Calculated properties

cubic zirconium mononitride(001) slab, t_film = 6.8 Å
functional: PET-OMat-S (machine-learned potential)
surface formation energy: 1.2 J/m²